{"formula": "Ge", "case": "(111)-oriented surface, d_slab = 19.7 Å, hydrogen termination", "xc": "DFT-PBEsol", "electron affinity χ [eV]": 4.10}